Calculated properties

Formula & Space group & Case & Functional & Result \\
\hline
LaYTi$_{2}$O$_{6}$ & P4/mmm, tetragonal & - & GGA-PBEsol & mean density of states in a window of roughly ±0.2 eV centred on E$_{F}$ 0.393 states/eV per atom \\
Mn$_{3}$CoNi$_{4}$ & Cmmm, orthorhombic & ε$_{biax}$ = -1.6% in the (001) plane & GGA-PBE & distance from Co to its farthest first-shell neighbor 2.701 Å; lattice strain perpendicular to the (001) planes 1.518 % \\